Relaxed structures from a DFT study of interstitial Cl near the interface of HfO2/SiO2 on Si(001) (model 2)

They can include metastable forms and reference structures, such as a clean host or a free molecule. Learned potentials proposed many of the starting structures, and made any amorphous part.

A periodic cell (ClH4Hf33O130Si122, charge +1), relaxed in r2SCAN:
290
Lattice="10.8885 0 0 0 10.8885 0 -0.2638 -0.329 39.0348" pbc="T T T"
Si 4.08 3.067 0.055
O 7.982 8.005 0.177
O 2.747 8.095 0.208
O 2.553 2.781 0.532
Si 1.653 6.932 0.513
Si 9.07 9.176 0.514
Si 7.438 1.584 0.631
Si 6.847 6.918 0.639
Si 8.987 3.453 0.676
Si 3.857 9.217 0.678
Si 1.554 1.483 0.751
Si 10.801 8.027 1.745
Si 5.517 2.452 1.802
Si 8.028 5.253 1.851
Si 10.74 2.55 1.963
Si 5.379 8.074 2.042
Si 8.158 10.733 2.04
Si 2.686 10.751 1.988
Si 2.498 5.478 2.135
Si 9.466 6.63 3.168
Si 1.239 9.371 3.232
Si 4.112 1.195 3.272
Si 1.238 3.922 3.303
Si 6.676 3.944 3.252
Si 9.519 1.163 3.4
Si 4.058 6.656 3.37
Si 6.728 9.435 3.377
Si 2.703 2.572 4.612
Si 8.073 2.575 4.628
Si 2.593 8.034 4.645
Si 8.13 7.997 4.613
Si 5.373 5.255 4.705
Si 10.785 5.334 4.651
Si -0.028 10.689 4.717
Si 5.375 10.763 4.736
Si 1.348 1.201 6
Si 6.749 1.236 6.049
Si 9.442 3.926 6
Si 6.761 6.645 5.999
Si 1.277 6.658 6.019
Si 9.463 9.341 6.037
Si 3.992 9.368 6.026
Si 4.001 3.92 6.051
Si 10.838 2.558 7.34
Si 5.391 2.579 7.413
Si 2.637 5.3 7.386
Si 8.099 5.293 7.379
Si 5.371 7.992 7.361
Si 10.82 7.999 7.409
Si 2.656 10.733 7.403
Si 8.098 10.73 7.381
Si 4.032 1.199 8.742
Si 9.471 1.211 8.723
Si 1.279 3.927 8.73
Si 6.729 9.352 8.726
Si 6.75 3.952 8.772
Si 9.451 6.638 8.752
Si 4.006 6.655 8.756
Si 1.288 9.369 8.762
Si 2.669 2.575 10.069
Si 8.153 2.599 10.112
Si 5.369 5.303 10.127
Si 10.795 5.268 10.103
Si 2.654 8.023 10.14
Si 8.086 7.998 10.105
Si 5.379 10.712 10.086
Si 10.773 10.704 10.098
Si 1.276 1.202 11.359
Si 6.776 1.188 11.382
Si 4.024 3.913 11.471
Si 1.24 6.639 11.451
Si 6.739 6.656 11.497
Si 4.034 9.391 11.502
Si 9.411 9.351 11.502
Si 9.483 3.957 11.555
Si 2.598 -0.099 12.758
Si 0.03 2.533 12.806
Si 5.451 2.512 12.755
Si 2.614 5.286 12.783
Si 8.047 10.756 12.836
Si 8.059 5.309 12.925
Si 10.751 7.958 12.859
Si 5.429 8.052 12.874
Si 9.5 1.199 14.116
Si 3.977 1.27 14.09
Si 4.009 6.64 14.096
Si 1.27 9.378 14.091
Si 6.732 3.828 14.237
Si 1.379 3.867 14.227
Si 6.675 9.502 14.323
Si 9.352 6.707 14.363
Si 4.966 4.914 15.322
Si 3.395 3.134 15.433
Si 10.546 4.943 15.383
Si 2.808 8.183 15.374
Si 10.662 10.555 15.442
Si 8.378 2.67 15.546
Si 4.88 10.56 15.55
Si 8.287 8.482 15.705
O 9.427 3.872 15.898
O 3.88 9.308 15.897
O 9.541 9.486 16.011
H 0.428 0.306 16.615
O 2.075 7.488 16.643
O 0.462 5.346 16.715
H 5.273 5.266 16.737
O 8.043 1.899 16.937
O 5.045 0.422 16.992
O 3.789 2.728 16.997
O 7.559 8.338 17.177
Si 1.186 6.491 17.54
Si 4.64 1.702 17.924
O 0.005 7.354 18.215
Si 7.6 1.471 18.447
O 2.142 5.652 18.546
O 7.547 10.722 18.499
O 6.08 2.089 18.6
Si 7.574 9.111 18.619
O 3.878 7.47 19.097
O 3.581 1.508 19.159
O 8.902 8.638 19.415
O 4.192 9.995 19.425
O 8.645 2.04 19.546
O 6.329 8.53 19.51
Si 10.338 7.909 19.619
Si 3.072 6.21 19.731
Si 4.758 8.565 19.901
Si 3.63 0.351 20.262
O 4.186 5.191 20.259
O 0.579 8.783 20.303
O 10.458 3.821 20.575
O 9.947 6.608 20.574
Si 9.642 2.414 20.813
O 6.79 5.806 20.789
O 2.018 6.581 20.933
O 2.216 -0.107 20.957
O 10.723 1.166 21.001
Si 5.419 5.128 21.305
O 4.565 0.717 21.512
O 4.258 8.391 21.452
O 5.563 3.576 21.689
Hf 8.26 6.713 21.733
Hf 1.946 8.527 21.749
O 6.97 10.485 21.719
Hf 0.247 5.254 21.839
Si 1.005 0.561 21.931
O 8.762 2.464 22.184
O 9.109 8.658 22.228
Si 5.688 0.242 22.531
O 6.827 7.981 22.659
Si 7.711 9.382 22.666
O 0.664 10.034 22.703
O 9.204 5.452 22.843
O 5.077 5.779 22.812
O 1.659 1.598 22.935
O 0.564 7.38 22.991
O -0.001 3.719 23.069
O 2.037 5.041 23.14
O 6.093 1.51 23.469
Hf 5.406 3.531 23.629
Hf 4.922 7.733 23.639
O 2.919 8.214 23.552
O 5.396 10.007 23.7
Hf 9.116 3.341 23.929
Hf 1.624 3.208 24.134
Hf 10.361 8.889 24.053
O 8.158 10.09 24.053
O 3.683 2.792 24.32
O 7.197 4.002 24.286
Hf 1.951 6.58 24.488
O 8.941 7.746 24.992
Hf 6.692 0.38 25.232
O -0.125 2.425 25.216
O 3.812 6.542 25.186
O 8.265 1.867 25.272
O 6.145 7.503 25.296
O 0.639 5.236 25.357
O 0.086 10.274 25.433
O 0.649 7.844 25.637
O 5.212 4.344 25.872
O 9.093 4.488 25.929
Hf 9.959 6.348 26.125
O 5.833 1.929 26.161
O 2.052 3.356 26.155
Hf 9.805 0.841 26.286
Hf 3.913 2.691 26.427
Hf 7.172 3.587 26.407
Hf 7.48 8.547 26.472
O 5.72 10.013 26.452
O 8.219 10.471 26.539
Hf 5.157 6.26 26.757
Hf 0.222 3.718 27.027
O 3.307 0.895 27.203
Hf 1.213 9.453 27.17
O 3.093 8.726 27.282
O 6.84 5.223 27.542
O 8.938 7.532 27.497
O 9.714 2.336 27.682
O 0.042 0.058 27.896
O -0.167 5.565 27.872
O 6.228 7.752 27.859
Hf 4.506 10.075 28.138
O 3.811 6.115 28.246
O 7.229 2.788 28.319
O 3.849 3.391 28.339
O 1.102 2.7 28.523
O 0.741 8.053 28.504
Hf 2.824 1.738 29.147
O 6.455 10.074 29.106
Hf 2.72 7.626 29.243
O 2.339 10.196 29.18
Hf 9.917 7.111 29.295
O 4.619 0.824 29.387
Hf 10.467 1.38 29.442
Hf 7.151 4.482 29.532
O 8.589 0.728 29.626
Hf 6.589 1.261 29.575
O 8.867 5.419 29.748
O 4.415 8.572 29.666
Hf 6.369 8.079 29.901
Hf 4.094 4.675 30
O 5.891 5.992 30.007
O 8.509 8.38 30.087
O 5.646 3.167 30.282
O 1.417 1.238 30.509
O 2.68 5.964 30.51
O 2.882 3.184 30.814
O 10.473 10.418 30.791
O 10.448 2.848 31.034
O -0.186 6.435 31.014
O 1.838 8.203 31.053
Hf 1.607 10.172 31.166
Hf 8.496 10.271 31.217
O 7.825 3.804 31.395
O 6.999 1.091 31.513
Hf 9.673 4.712 31.581
O 6.744 9.163 31.683
Hf 1.345 2.705 32.012
O 3.356 10.391 32.042
O 4.918 4.699 32.168
Hf 1.537 6.514 32.232
Hf 6.134 2.854 32.335
O 0.778 4.572 32.493
O 5.371 7.379 32.626
O 1.096 0.718 32.912
O 4.686 1.596 32.898
Si 6.159 8.709 33.135
Si 4.713 5.973 33.178
O 8.838 10.329 33.198
Si 4.176 0.123 33.273
O 8.974 5.384 33.297
O 3.149 6.232 33.375
O 0.545 7.594 33.567
O 5.274 9.909 33.757
O 6.531 3.303 34.227
O 7.383 8.42 34.172
Si 1.657 0.91 34.414
O 1.573 2.611 34.373
O 5.547 5.733 34.539
O 3.137 0.325 34.55
Si 8.536 9.529 34.565
Si 9.212 5.151 34.861
O 10.167 3.82 35.02
Si 0.009 7.647 35.066
Si 6.366 4.527 35.237
O 9.898 8.913 35.215
Si 0.792 3.577 35.497
O 10.018 6.368 35.534
O 0.757 0.404 35.65
O 1.632 4.914 35.722
O 7.849 4.981 35.712
O 7.914 10.409 35.805
O 1.315 7.567 36.076
O 5.471 4.263 36.582
Si 1.91 6.188 36.689
O 0.753 2.699 36.861
O 3.521 6.206 36.928
Si 0.255 1.16 36.993
O 9.545 1.099 37.115
Si 8.391 -0.029 37.267
Cl 4.159 1.506 37.495
Si 4.667 5.251 37.566
O 7.168 0.634 38.127
O 1.123 5.903 38.109
O 9.054 9.639 38.147
O 0.897 0.523 38.333
H 9.135 3.499 38.335
O 5.748 6.163 38.349
H 4.238 9.456 38.506
O 3.907 4.294 38.656

A periodic cell (ClH4Hf33O130Si122, charge +1), relaxed in r2SCAN:
290
Lattice="10.8885 0 0 0 10.8885 0 -0.2638 -0.329 39.0348" pbc="T T T"
O 7.911 7.915 0.224
O 2.694 8.048 0.283
O 2.653 2.505 0.388
Si 8.98 9.115 0.507
Si 7.35 1.584 0.575
Si 6.781 6.809 0.637
Si 1.613 6.861 0.564
Si 1.553 1.356 0.734
Si 8.966 3.404 0.66
Si 3.736 3.661 0.737
Si 3.817 9.161 0.702
Si 10.745 7.988 1.743
Si 5.458 2.473 1.841
Si 10.746 2.504 1.941
Si 8.007 5.184 1.885
Si 2.608 5.277 2.036
Si 8.075 10.723 2.02
Si 5.336 7.997 2.062
Si 2.665 10.681 2.057
Si 9.431 6.595 3.175
Si 4.084 1.17 3.297
Si 1.197 3.909 3.306
Si 6.677 3.876 3.302
Si 1.193 9.304 3.253
Si 9.493 1.119 3.365
Si 3.995 6.596 3.378
Si 6.682 9.394 3.363
Si 2.648 2.544 4.629
Si 8.093 7.965 4.624
Si 8.077 2.522 4.663
Si 5.348 5.22 4.714
Si 10.748 5.281 4.665
Si 2.58 7.976 4.664
Si 10.819 10.652 4.721
Si 5.343 10.722 4.758
Si 1.305 1.167 6.007
Si 9.415 3.901 6.023
Si 1.241 6.617 6.027
Si 6.724 6.615 6.008
Si 3.947 9.335 6.036
Si 9.427 9.311 6.043
Si 6.726 1.193 6.06
Si 3.97 3.888 6.054
Si 10.813 2.533 7.366
Si 5.361 2.55 7.425
Si 2.61 5.269 7.406
Si 8.066 5.265 7.401
Si 5.339 7.967 7.38
Si 10.789 7.966 7.421
Si 2.62 10.706 7.42
Si 8.072 10.697 7.41
Si 4.001 1.174 8.749
Si 9.444 1.189 8.739
Si 1.256 3.902 8.748
Si 6.7 9.323 8.743
Si 6.719 3.925 8.782
Si 3.977 6.63 8.769
Si 9.421 6.613 8.766
Si 1.256 9.339 8.771
Si 2.651 2.555 10.095
Si 8.125 2.577 10.135
Si 10.772 5.249 10.126
Si 5.348 5.284 10.149
Si 8.061 7.976 10.134
Si 5.352 10.693 10.106
Si 10.753 10.685 10.121
Si 2.625 7.999 10.16
Si 1.255 1.186 11.376
Si 6.747 1.171 11.4
Si 4.004 3.899 11.487
Si 1.215 6.621 11.471
Si 6.715 6.636 11.519
Si 9.388 9.338 11.518
Si 4.007 9.371 11.511
Si 9.457 3.939 11.569
Si 0.009 2.518 12.835
Si 5.433 2.504 12.787
Si 2.596 5.274 12.809
Si 2.582 10.776 12.786
Si 10.731 7.948 12.887
Si 5.403 8.04 12.901
Si 8.025 10.746 12.865
Si 8.044 5.298 12.957
Si 9.482 1.187 14.137
Si 3.96 1.258 14.108
Si 3.987 6.63 14.123
Si 1.252 9.372 14.108
Si 1.374 3.844 14.241
Si 6.718 3.822 14.264
Si 6.653 9.488 14.337
Si 9.338 6.699 14.386
Si 4.959 4.916 15.357
Si 10.549 4.935 15.419
Si 2.781 8.175 15.415
Si 3.395 3.128 15.47
Si 10.651 10.551 15.474
Si 8.367 2.661 15.585
Si 4.862 10.555 15.593
Si 8.267 8.477 15.746
O 9.421 3.865 15.898
O 3.86 9.302 15.908
O 9.529 9.476 16.009
H 0.415 0.301 16.645
O 0.489 5.324 16.727
O 2.022 7.495 16.657
H 5.269 5.273 16.767
O 5.029 0.436 17.006
O 8.039 1.895 16.961
O 3.796 2.728 17.015
O 7.529 8.351 17.192
Si 1.177 6.475 17.593
Si 4.639 1.708 17.972
O -0.027 7.303 18.247
O 7.531 -0.157 18.499
Si 7.607 1.477 18.495
O 2.182 5.653 18.548
O 6.084 2.101 18.612
Si 7.566 9.121 18.656
O 3.856 7.519 19.075
O 3.573 1.532 19.185
O 8.925 8.674 19.384
O 4.216 10.04 19.415
O 6.317 8.534 19.512
O 8.661 2.054 19.56
Si 3.092 6.246 19.749
Si 10.331 7.908 19.66
Si 4.742 8.596 19.905
Si 3.631 0.364 20.292
O 4.241 5.261 20.254
O 0.595 8.788 20.283
O 10.461 3.868 20.56
O 9.923 6.625 20.613
Si 9.664 2.461 20.842
O 6.835 5.825 20.831
O 2.02 6.596 20.929
O 2.215 -0.094 20.958
O 10.744 1.208 21.009
Si 5.445 5.176 21.342
O 4.241 8.424 21.442
O 4.578 0.732 21.524
O 5.553 3.619 21.706
O 6.973 10.48 21.689
Hf 8.279 6.71 21.839
Hf 1.935 8.544 21.784
Si 1.012 0.584 21.949
Hf 0.275 5.274 21.88
O 8.77 2.512 22.192
O 9.123 8.658 22.204
Si 5.716 0.251 22.531
O 6.849 8.009 22.7
Si 7.743 9.406 22.655
O 0.654 10.053 22.697
O 5.097 5.843 22.826
O 9.28 5.46 22.919
O 1.696 1.596 22.95
O 0.051 3.682 23.028
O 0.578 7.409 22.997
O 2.05 5.078 23.152
O 6.153 1.522 23.441
O 2.933 8.255 23.563
Hf 5.447 3.517 23.654
Hf 4.941 7.766 23.691
O 5.433 10.027 23.705
Hf 9.175 3.373 23.958
O 8.243 10.163 23.993
Hf 1.668 3.23 24.137
Hf 10.356 8.941 24.102
O 3.707 2.78 24.292
O 7.248 4.029 24.258
Hf 1.96 6.621 24.516
O 8.941 7.801 25.021
Hf 6.762 0.41 25.223
O -0.073 2.467 25.233
O 3.83 6.589 25.193
O 8.318 1.902 25.274
O 0.633 5.28 25.345
O 6.163 7.545 25.337
O 0.118 10.325 25.447
O 0.652 7.885 25.638
O 5.237 4.374 25.821
O 9.119 4.529 25.926
O 5.874 1.971 26.094
O 2.109 3.438 26.137
Hf 9.964 6.395 26.151
Hf 9.847 0.892 26.327
Hf 3.94 2.674 26.413
Hf 7.197 3.646 26.389
O 5.764 10.064 26.451
O 8.264 10.494 26.518
Hf 7.452 8.587 26.571
Hf 5.171 6.276 26.78
Hf 0.275 3.768 27.04
O 3.32 0.889 27.154
Hf 1.255 9.524 27.206
O 3.113 8.727 27.299
O 6.868 5.267 27.51
O 8.924 7.551 27.542
O 9.766 2.406 27.698
O 0.096 0.125 27.907
O -0.122 5.617 27.876
O 6.155 7.807 27.905
O 3.788 6.12 28.22
Hf 4.554 10.047 28.151
O 7.269 2.825 28.276
O 3.928 3.379 28.288
O 1.165 2.711 28.495
O 0.734 8.114 28.516
Hf 2.86 1.727 29.13
O 6.5 10.052 29.103
Hf 2.712 7.637 29.24
O 2.378 10.266 29.165
O 4.679 0.828 29.328
Hf 9.919 7.135 29.335
O 8.653 0.699 29.506
Hf 6.656 1.275 29.497
Hf 10.515 1.447 29.485
Hf 7.181 4.488 29.549
O 8.917 5.402 29.735
O 4.397 8.585 29.71
Hf 4.113 4.692 29.941
O 5.928 6.008 29.888
Hf 6.34 8.088 30.02
O 8.489 8.368 30.174
O 5.683 3.124 30.255
O 1.478 1.282 30.544
O 2.666 5.968 30.464
O 2.914 3.212 30.697
O 10.513 10.476 30.787
O -0.192 6.46 31.046
O 1.84 8.245 31.048
O 10.489 2.87 31.051
Hf 1.652 10.226 31.198
Hf 8.525 10.33 31.187
O 7.171 1.183 31.398
O 7.816 3.858 31.419
Hf 9.699 4.693 31.595
O 6.699 9.383 31.708
O 5.019 4.802 31.951
Hf 1.502 2.749 32.077
O 3.416 10.506 32.053
Hf 1.561 6.537 32.212
Hf 6.104 2.793 32.324
O 5.638 7.342 32.304
O 0.83 4.595 32.49
O 1.12 0.648 32.925
Si 4.811 6.046 32.957
O 5.314 1.123 33.135
Si 6.198 8.684 33.086
O 3.292 6.463 33.188
O 8.892 10.366 33.184
Si 4.252 -0.032 33.385
O 9.075 5.322 33.364
Cl 3.526 3.181 33.564
O 0.591 7.574 33.609
O 5.049 9.497 33.863
O 6.653 3.443 34.11
O 7.452 8.405 34.088
Si 1.615 0.84 34.445
O 5.579 5.861 34.366
O 1.144 2.461 34.498
Si 8.572 9.531 34.513
O 3.14 0.33 34.577
Si 9.178 5.194 34.947
Si 6.364 4.655 35.094
Si 0.022 7.65 35.087
O 9.92 8.933 35.214
O 9.986 3.833 35.359
O 10.009 6.409 35.593
O 0.807 0.236 35.731
Si 0.624 3.478 35.667
O 7.76 5.18 35.721
O 1.54 4.793 35.823
O 7.871 10.363 35.765
O 1.311 7.515 36.126
O 5.423 4.296 36.38
Si 1.847 6.107 36.717
Si 0.238 1 37.029
O 0.693 2.558 37.017
O 3.457 6.136 36.978
O 9.519 0.98 37.148
Si 8.319 -0.094 37.23
Si 4.629 5.136 37.469
O 7.094 0.603 38.094
O 8.915 9.551 38.135
O 1.074 5.848 38.165
H 9.088 3.486 38.322
O 0.823 0.318 38.391
O 3.951 4.006 38.411
O 5.684 5.99 38.386
H 4.173 9.426 38.529

A periodic cell (ClH4Hf33O130Si122, charge -1), relaxed in r2SCAN:
290
Lattice="10.8885 0 0 0 10.8885 0 -0.2638 -0.329 39.0348" pbc="T T T"
O 7.973 8.078 0.205
O 2.655 2.7 0.331
O 2.757 8.206 0.371
Si 9.041 9.275 0.547
Si 7.389 1.724 0.602
Si 1.589 1.515 0.691
Si 9 3.538 0.711
Si 6.847 6.978 0.662
Si 3.746 3.826 0.784
Si 1.658 7.055 0.755
Si 3.884 9.319 0.799
Si 5.477 2.624 1.827
Si 10.769 8.165 1.817
Si 10.793 2.616 1.943
Si 8.043 5.336 1.898
Si 8.108 10.86 2.029
Si 2.648 5.406 2.119
Si 5.402 8.124 2.104
Si 2.687 10.862 2.06
Si 9.463 6.732 3.226
Si 4.119 1.321 3.322
Si 6.711 4.009 3.312
Si 1.241 9.47 3.303
Si 9.537 1.242 3.386
Si 1.222 4.02 3.355
Si 4.056 6.725 3.436
Si 6.731 9.531 3.41
Si 8.111 2.643 4.66
Si 2.682 2.67 4.656
Si 5.395 5.337 4.747
Si 10.774 5.396 4.689
Si 2.623 8.106 4.681
Si 8.127 8.095 4.656
Si 5.366 -0.04 4.767
Si 10.853 10.789 4.757
Si 1.346 1.29 6.047
Si 1.28 6.732 6.045
Si 6.767 6.732 6.046
Si 6.761 1.31 6.073
Si 4.008 4.003 6.088
Si 9.44 4.011 6.051
Si 9.467 9.428 6.079
Si 3.983 9.455 6.068
Si -0.048 2.644 7.384
Si 5.396 2.652 7.438
Si 2.64 5.38 7.42
Si 8.096 5.369 7.424
Si 5.367 8.075 7.397
Si 10.826 8.068 7.433
Si 2.651 10.812 7.443
Si 8.096 10.807 7.421
Si 4.037 1.273 8.774
Si 9.474 1.286 8.759
Si 1.289 4.004 8.772
Si 6.748 4.023 8.808
Si 4.008 6.731 8.792
Si 9.458 6.711 8.789
Si 1.288 9.434 8.795
Si 6.731 9.424 8.767
Si 2.677 2.645 10.105
Si 8.152 2.668 10.145
Si 10.799 5.34 10.141
Si 8.088 8.063 10.142
Si 5.377 10.78 10.123
Si 10.773 10.766 10.126
Si 5.367 5.37 10.161
Si 2.655 8.091 10.176
Si 1.284 1.255 11.384
Si 6.779 1.254 11.418
Si 4.03 3.98 11.51
Si 1.248 6.703 11.491
Si 6.741 6.716 11.532
Si 9.416 9.414 11.538
Si 4.037 9.453 11.54
Si 9.487 4.019 11.587
Si 2.6 -0.041 12.795
Si 0.033 2.581 12.824
Si 5.456 2.575 12.793
Si 2.616 5.344 12.823
Si 8.049 -0.073 12.869
Si 10.757 8.02 12.895
Si 5.427 8.105 12.911
Si 8.061 5.365 12.959
Si 3.985 1.324 14.124
Si 9.505 1.256 14.147
Si 4.006 6.696 14.146
Si 1.277 9.434 14.134
Si 1.384 3.902 14.245
Si 6.738 3.884 14.282
Si 9.362 6.757 14.391
Si 6.685 9.549 14.353
Si 4.968 4.966 15.364
Si 10.555 4.981 15.394
Si 2.808 8.24 15.429
Si 3.404 3.18 15.475
Si 10.662 10.611 15.475
Si 8.388 2.72 15.586
Si 4.895 10.609 15.571
Si 8.298 8.522 15.73
O 9.434 3.925 15.946
O 3.888 9.365 15.935
O 9.544 9.537 16.042
H 0.419 0.363 16.653
O 0.532 5.38 16.685
O 2.074 7.568 16.713
H 5.272 5.317 16.781
O 5.081 0.477 17.005
O 8.058 1.928 16.969
O 3.815 2.773 17.038
O 7.576 8.352 17.199
Si 1.209 6.51 17.57
Si 4.664 1.737 17.958
O -0.018 7.3 18.248
Si 7.622 1.476 18.478
O 2.176 5.644 18.538
O 7.566 10.726 18.518
O 6.105 2.105 18.645
Si 7.59 9.112 18.651
O 3.917 7.43 19.1
O 3.601 1.518 19.182
O 4.169 9.985 19.339
O 8.914 8.622 19.442
O 6.326 8.531 19.514
O 8.674 2.03 19.573
Si 3.124 6.159 19.734
Si 10.332 7.856 19.665
Si 4.746 8.577 19.876
Si 3.644 0.318 20.244
O 4.251 5.133 20.22
O 0.601 8.719 20.314
O 10.506 3.779 20.603
O 9.938 6.542 20.598
Si 9.678 2.381 20.847
O 6.825 5.601 20.937
O 2.083 6.522 20.944
O 2.238 -0.122 20.955
O 10.737 1.111 21.014
Si 5.355 5.098 21.42
O 4.226 8.484 21.422
O 4.643 0.635 21.463
O 7.041 10.376 21.677
Hf 8.278 6.601 21.803
Hf 1.985 8.478 21.756
Si 1.025 0.515 21.949
O 5.321 3.58 21.937
Hf 0.305 5.199 21.889
O 8.797 2.435 22.211
O 9.18 8.555 22.245
Si 5.759 0.131 22.475
O 4.957 6 22.723
O 6.879 7.927 22.677
Si 7.796 9.301 22.652
O 0.697 9.978 22.708
O 9.276 5.391 22.918
O 1.66 1.555 22.953
O 0.613 7.288 22.96
O 0.05 3.654 23.103
O 2.096 4.944 23.169
O 6.221 1.385 23.401
O 2.923 8.201 23.568
Hf 4.939 7.753 23.67
O 5.44 9.946 23.675
Hf 5.399 3.231 23.841
Hf 9.164 3.316 23.965
O 8.226 10.06 24.016
Hf 10.432 8.827 24.102
Hf 1.667 3.137 24.209
O 7.22 3.94 24.253
O 3.654 2.497 24.454
Hf 1.986 6.521 24.479
O 8.977 7.706 25.022
Hf 6.781 0.301 25.2
O 3.83 6.545 25.199
O 8.3 1.822 25.305
O -0.075 2.394 25.282
O 6.186 7.426 25.316
O 0.728 5.135 25.407
O 0.663 7.747 25.547
O 0.137 10.259 25.463
O 5.221 4.289 25.83
O 9.116 4.48 25.916
O 5.81 1.907 25.962
Hf 10.044 6.302 26.148
O 2.142 3.26 26.23
Hf 9.837 0.802 26.328
Hf 7.173 3.602 26.362
O 5.769 9.946 26.406
Hf 7.502 8.449 26.491
O 8.251 10.388 26.53
Hf 3.822 2.205 26.567
O 2.875 0.418 26.733
Hf 5.137 6.168 26.732
Hf 0.343 3.655 27.11
Hf 1.482 9.766 27.197
O 3.145 8.513 27.335
O 6.861 5.217 27.511
O 8.923 7.415 27.504
O 9.781 2.347 27.715
O -0.003 0.027 27.937
O -0.071 5.528 27.911
O 6.147 7.778 27.9
Hf 4.593 9.817 28.088
O 7.224 2.753 28.231
O 3.798 5.93 28.213
O 3.702 3.214 28.374
O 4.66 0.939 28.545
O 0.778 8.139 28.523
O 1.206 2.467 28.585
O 2.428 10.353 29.091
Hf 2.665 7.43 29.156
O 6.33 10.032 29.243
Hf 9.941 7.195 29.286
Hf 6.549 1.22 29.445
Hf 2.817 1.575 29.436
O 8.528 0.698 29.512
Hf 10.429 1.343 29.486
Hf 7.17 4.432 29.49
O 8.824 5.482 29.724
O 4.343 8.416 29.693
Hf 4.045 4.528 29.931
O 5.834 5.851 29.95
Hf 6.278 7.927 30.009
O 8.407 8.339 30.058
O 5.632 3.03 30.207
O 2.567 5.759 30.429
O 1.237 1.141 30.719
O 10.372 10.315 30.682
O 10.374 2.94 30.918
O 2.93 3.01 30.913
O 10.659 6.537 31.028
O 1.97 8.11 31.016
Hf 8.387 10.25 31.142
Hf 1.449 9.999 31.232
O 6.976 1.053 31.398
O 7.79 3.821 31.366
Hf 9.631 4.78 31.551
O 3.287 -0.07 31.67
O 6.672 9.199 31.653
Hf 1.235 2.743 32.045
O 4.911 4.587 32.092
Hf 1.55 6.486 32.224
Hf 6.149 2.786 32.294
O 5.514 7.262 32.338
O 0.695 4.616 32.418
O 4.856 1.475 33.001
Si 4.795 5.918 33.023
Si 6.045 8.67 33.042
Si 4.028 0.12 33.108
O 1.014 9.874 33.148
O 8.731 10.304 33.133
O 3.262 6.296 33.239
O 8.973 5.349 33.33
O 0.69 1.526 33.506
O 4.889 9.67 33.518
O 0.534 7.226 33.713
Si 1.318 0.18 34.176
O 6.504 3.297 34.171
O 7.191 8.497 34.175
O 2.933 0.271 34.308
Cl 2.654 3.349 34.306
O 5.7 5.783 34.353
Si 8.439 9.528 34.517
Si 9.263 5.085 34.883
O 10.345 3.832 34.963
Si -0.078 7.563 35.14
O 9.774 8.804 35.086
Si 6.391 4.547 35.154
Si 0.951 3.66 35.532
O 0.726 0.008 35.685
O 7.892 4.814 35.703
O 9.913 6.324 35.676
O 7.919 10.435 35.79
O 1.48 5.03 36.104
O 1.178 7.661 36.215
O 5.411 4.434 36.448
O 0.954 2.468 36.603
Si 0.325 1 36.883
Si 1.844 6.356 36.917
O 9.607 1.116 37.045
O 3.48 6.37 37.028
Si 8.404 0.044 37.244
Si 4.648 5.343 37.533
O 7.193 0.768 38.089
O 9.021 9.714 38.159
O 0.907 0.488 38.312
O 1.089 6.08 38.338
H 9.124 3.588 38.361
O 5.758 6.182 38.375
O 3.937 4.253 38.477
H 4.241 9.559 38.61
